film of orthorhombic Au<sub>2</sub>O<sub>3</sub>(010) on cubic RbCaF<sub>3</sub>(110)
functional: r²SCAN+rVV10
work of separation: 1.49 J m-2
shortest film–substrate distance: 2.01 Å
dipole-induced potential shift at the interface: 1.28 eV